DFT results

Calculations on Sn at the (112̄1)[11̄00] symmetric tilt boundary in hexagonal close-packed Ru (substituting for Ru, 4.77 solute atoms per nm²) with PBEsol + Landauer transport (remark: the same calculation in r2SCAN missed its lab check on pure metals' clean boundaries; the solute changed the boundary's structure; may not be converged) yield a solute-induced increase in specific grain boundary resistance of 0.31 fΩ m², a specific resistance of 0.708 fΩ m², a 1 − T̄ (T̄ = mean electron transmission probability) of 52.5 % and a Landauer conductance per unit area of 0.7421 ×10¹⁵ S/m². With PBEsol + Landauer transport, we obtain for O interstitial at the asymmetric Σ27 (1 4̄ 1)/(1̄1 4̄ 5) grain boundary in bcc Mo (θ = 35.4°) (site ranked 46 of 87 from the most stable by a learned potential, 0.79 solute atoms per nm²) (remark: the same calculation in r2SCAN missed its lab check on pure metals' clean boundaries; the solute changed the boundary's structure) a solute-induced increase in specific grain boundary resistance of 0.047 fΩ m², a specific resistance of 0.955 fΩ m², a mean reflection coefficient for electrons arriving from the (1 4̄ 1) grain of 54.9 %, a mean reflection coefficient for electrons arriving from the (1̄1 4̄ 5) grain of 54.3 % and a Landauer conductance per unit area of 0.5717 ×10¹⁵ S/m².